[r2SCAN+U] LaBiNi2O6 (Pmc2_1, No. 26): heat of formation = -1.8 eV/atom
[DFT (PBE)] Zr2TiIn (P4/mmm, No. 123): total magnetic moment per atom = 0.0 μB per atom
[hybrid DFT (HSE06)] Ga2SnGe2Te3 (R3m, No. 160): calculated bandgap energy = 0.5 eV
[r2SCAN+D4] AgPaSe3 (Cmcm, No. 63): mean atomic volume = 24 Å³/atom
[r2SCAN+rVV10] Tl2SeCl4 (P4/mmm, No. 123): density = 4.93 g cm⁻³, signed distance to the hull of all other phases (positive above) = 75 meV atom⁻¹, E_coh = 2.66 eV/atom
[r2SCAN+rVV10] HgMn2Te2 (I4/mmm, No. 139): total magnetic moment per atom = 0.0 μB per atom
[r2SCAN+rVV10] Hg2WS2 (P3m1, No. 156): mean atomic volume = 21 Å³/atom
[DFT (r2SCAN)] RbYbLuF6 (I4mm, No. 107) (remark: the magnetic order is undecided): total magnetic moment per atom = 0.0 μB per atom